When HfSSe (Pm, #6) is calculated with HSEsol, the computed Eg (direct) is 1.189 eV.
We ran HSE06+D3(BJ) on C18H12N4 (P-1, #2) (at 2 GPa) and found that its computed Eg (direct) is 1.969 eV and its reciprocal of the direction-averaged inverse hole effective mass is 0.548 m0.
We ran PBEsol+D3(BJ) on BaGe7P12 (R-3, #148) and found that its computed Eg (direct) is 1.123 eV.
When C12H12N2O2 (P-1, #2) (at 3 GPa) is calculated with r2SCAN+D3(BJ), the computed Eg (direct) is 0.371 eV.
We ran evGW@r2SCAN on the indium gallium aluminum antimonide In3GaAl2Sb6 (C222, #21) and found that its computed Eg (direct) is 1.007 eV.
We ran sX-LDA on Rb3SiTe3 (C2/m, #12) and found that its computed Eg (direct) is 2.333 eV.
When Bi2TeO6 (Cmce, #64) (-3% biaxial strain in the (100) plane, other dimensions held) is calculated with HSE06, the computed Eg (direct) is 3.124 eV.
We ran HISS on C12H12N2Te2 (P-1, #2) (at 4 GPa) and found that its computed Eg (direct) is 2.044 eV and its reciprocal of the direction-averaged inverse hole effective mass is 0.804 m0.